First-principles data

Q: What does r²SCAN+rVV10 give for C14H10O2 (P-1)?
A: The gap slope with pressure is -89.7 meV/GPa, the computed gap slope with log volume is 1.03 eV, the computed least direct gap slope with log volume is 1.03 eV and the hydrostatic bulk modulus is 11.5 GPa.

Q: What does r²SCAN give for SrCu2S2 (Pnma)?
A: The gap slope with pressure is 39.0 meV/GPa, the computed gap slope with log volume is -3.09 eV, the computed least direct gap slope with log volume is -3.09 eV and the hydrostatic bulk modulus is 79.2 GPa.

Q: What does r²SCAN+rVV10 give for MnC12N4H8Se2Cl2 (P-1)?
A: The gap slope with pressure is -45.4 meV/GPa, the computed gap slope with log volume is 0.73 eV, the computed least direct gap slope with log volume is 0.58 eV, the log moment slope with log volume is 0.03 and the hydrostatic bulk modulus is 16.2 GPa.

Task: estimate the r²SCAN+rVV10 result for In2Te2S (Imm2).
Answer: gap slope with pressure -11.8 meV/GPa, computed gap slope with log volume 0.27 eV, computed least direct gap slope with log volume 0.27 eV and hydrostatic bulk modulus 23.1 GPa

Q: What does r²SCAN+U give for MgTaV2O6 (P1)?
A: The gap slope with pressure is -2.8 meV/GPa, the computed gap slope with log volume is 0.50 eV, the computed least direct gap slope with log volume is 0.48 eV, the log moment slope with log volume is 0.27 and the hydrostatic bulk modulus is 177 GPa.

Task: estimate the r²SCAN+rVV10 result for C4H6CaN6O8P2 (P21/c).
Answer: gap slope with pressure -14.5 meV/GPa, computed gap slope with log volume 0.27 eV, computed least direct gap slope with log volume -0.02 eV and hydrostatic bulk modulus 18.9 GPa

Task: estimate the r²SCAN result for KPrPdO3 (C2/m) (remark: 4f levels left out).
Answer: gap slope with pressure 5.0 meV/GPa, computed gap slope with log volume -0.35 eV, computed least direct gap slope with log volume -0.81 eV and hydrostatic bulk modulus 69.6 GPa

Task: estimate the r²SCAN result for monoclinic calcium gallate.
Answer: gap slope with pressure 32.8 meV/GPa, computed gap slope with log volume -2.71 eV, computed least direct gap slope with log volume -2.71 eV and hydrostatic bulk modulus 82.5 GPa

Q: What does r²SCAN+U give for Sr4CoHfO8 (Cmmm)?
A: The gap slope with pressure is 2.8 meV/GPa, the computed gap slope with log volume is -0.37 eV, the computed least direct gap slope with log volume is -0.37 eV, the log moment slope with log volume is 1.36 and the hydrostatic bulk modulus is 135 GPa.

Task: estimate the r²SCAN result for Ti2Mn2CoRhSi2 (P-4m2).
Answer: gap slope with pressure 2.9 meV/GPa, computed gap slope with log volume -0.70 eV, computed least direct gap slope with log volume -0.59 eV and hydrostatic bulk modulus 239 GPa

Q: What does r²SCAN+rVV10 give for Rb2TiIBr5 (I4mm)?
A: The gap slope with pressure is -75.9 meV/GPa, the computed gap slope with log volume is 1.24 eV, the computed least direct gap slope with log volume is 1.26 eV and the hydrostatic bulk modulus is 16.3 GPa.

Q: What does r²SCAN give for Pb2Pd(SeO3)2Cl2 (P21/c)?
A: The gap slope with pressure is -21.1 meV/GPa, the computed gap slope with log volume is 0.73 eV, the computed least direct gap slope with log volume is 0.74 eV and the hydrostatic bulk modulus is 34.8 GPa.

Q: What does r²SCAN+rVV10 give for V2O5 (vanadium(V) oxide) (P1)?
A: The gap slope with pressure is -38.9 meV/GPa, the computed gap slope with log volume is 0.80 eV, the computed least direct gap slope with log volume is 2.99 eV and the hydrostatic bulk modulus is 20.5 GPa.
Measurements on V2O5 (Pmmn) find a bulk modulus of 50 GPa.

Task: estimate the r²SCAN+rVV10 result for YIn3Se4 (R-3m).
Answer: gap slope with pressure -109 meV/GPa, computed gap slope with log volume 4.91 eV, computed least direct gap slope with log volume -0.20 eV and hydrostatic bulk modulus 44.9 GPa

Task: estimate the r²SCAN result for NaSbF6 (sodium hexafluoroantimonate(V)) (Fm-3m).
Answer: gap slope with pressure 57.2 meV/GPa, computed gap slope with log volume -1.45 eV, computed least direct gap slope with log volume -1.45 eV and hydrostatic bulk modulus 25.4 GPa

Task: estimate the r²SCAN result for CsSbO2 (C2/c).
Answer: gap slope with pressure 61.1 meV/GPa, computed gap slope with log volume -1.20 eV, computed least direct gap slope with log volume -0.96 eV and hydrostatic bulk modulus 19.6 GPa

Task: estimate the r²SCAN+rVV10 result for KSn2Se4 (Cm).
Answer: gap slope with pressure 45.6 meV/GPa, computed gap slope with log volume -0.88 eV, computed least direct gap slope with log volume -0.01 eV and hydrostatic bulk modulus 19.2 GPa

Task: estimate the r²SCAN result for Rb2Bi(ClO4)5 (P-1).
Answer: gap slope with pressure 72.9 meV/GPa, computed gap slope with log volume -1.08 eV, computed least direct gap slope with log volume -1.07 eV and hydrostatic bulk modulus 14.8 GPa

Task: estimate the r²SCAN result for Ce3BeCrS7 (P63).
Answer: gap slope with pressure -67.4 meV/GPa, computed gap slope with log volume 3.59 eV, computed least direct gap slope with log volume 3.46 eV, log moment slope with log volume 0.31 and hydrostatic bulk modulus 53.3 GPa

Task: estimate the r²SCAN result for Sr6PN2F3 (C2/m).
Answer: gap slope with pressure 194 meV/GPa, computed gap slope with log volume -5.00 eV, computed least direct gap slope with log volume -5.45 eV and hydrostatic bulk modulus 25.8 GPa

Task: estimate the r²SCAN result for Na5NiO2S (P4/mmm).
Answer: gap slope with pressure -7.9 meV/GPa, computed gap slope with log volume 0.32 eV, computed least direct gap slope with log volume 0.26 eV, log moment slope with log volume 0.12 and hydrostatic bulk modulus 40.5 GPa

Task: estimate the r²SCAN+rVV10 result for C16H12N2NiO5 (P-1).
Answer: gap slope with pressure -105 meV/GPa, computed gap slope with log volume 1.25 eV, computed least direct gap slope with log volume 1.24 eV, log moment slope with log volume 0.01 and hydrostatic bulk modulus 11.9 GPa

Q: What does r²SCAN+U give for Ba2CrF6 (Cmce)?
A: The gap slope with pressure is -71.6 meV/GPa, the computed gap slope with log volume is 4.31 eV, the computed least direct gap slope with log volume is 4.19 eV, the log moment slope with log volume is 0.03 and the hydrostatic bulk modulus is 60.2 GPa.

Q: What does r²SCAN+rVV10 give for C8H10K4O13 (C2)?
A: The gap slope with pressure is -31.1 meV/GPa, the computed gap slope with log volume is 0.87 eV, the computed least direct gap slope with log volume is 0.62 eV and the hydrostatic bulk modulus is 28.0 GPa.

Q: What does r²SCAN give for fluorpyromorphite (Pb5(PO4)3F)?
A: The gap slope with pressure is 10.2 meV/GPa, the computed gap slope with log volume is -0.75 eV, the computed least direct gap slope with log volume is -1.80 eV and the hydrostatic bulk modulus is 73.4 GPa.

Q: What does r²SCAN give for MgPtAu2O4 (P2/m)?
A: The gap slope with pressure is -5.3 meV/GPa, the computed gap slope with log volume is 0.76 eV, the computed least direct gap slope with log volume is -1.40 eV and the hydrostatic bulk modulus is 143 GPa.

Q: What does r²SCAN give for Li2HfS3 (C2/m)?
A: The gap slope with pressure is -59.2 meV/GPa, the computed gap slope with log volume is 3.02 eV, the computed least direct gap slope with log volume is 3.07 eV and the hydrostatic bulk modulus is 51.1 GPa.

Task: estimate the r²SCAN result for YAlWO6 (P-31c).
Answer: gap slope with pressure 9.4 meV/GPa, computed gap slope with log volume -1.56 eV, computed least direct gap slope with log volume -1.68 eV and hydrostatic bulk modulus 166 GPa

Task: estimate the r²SCAN+rVV10 result for 2H-MoS2 (P63/mmc).
Answer: gap slope with pressure -99.3 meV/GPa, computed gap slope with log volume 3.99 eV, computed least direct gap slope with log volume -0.66 eV and hydrostatic bulk modulus 40.2 GPa
In experiments on it, the bulk modulus is 53.4 GPa. In experiments on MoS2 (phase not stated), the pressure slope of the gap is 22.1 meV/GPa (monolayer, 298 K, mechanically exfoliated, on substrate, direct, photoluminescence).

Task: estimate the r²SCAN+rVV10 result for Ba3Sr3Bi2N2 (P63/mmc).
Answer: gap slope with pressure -43.5 meV/GPa, computed gap slope with log volume 1.70 eV, computed least direct gap slope with log volume 1.70 eV and hydrostatic bulk modulus 39.2 GPa

Task: estimate the r²SCAN+rVV10 result for CH4LiO3P (P21/c).
Answer: gap slope with pressure 161 meV/GPa, computed gap slope with log volume -3.14 eV and hydrostatic bulk modulus 19.5 GPa

Q: What does r²SCAN+rVV10 give for Ca2MnSe3 (Cmcm)?
A: The gap slope with pressure is -53.5 meV/GPa, the computed gap slope with log volume is 1.90 eV, the computed least direct gap slope with log volume is 1.52 eV, the log moment slope with log volume is 0.08 and the hydrostatic bulk modulus is 35.4 GPa.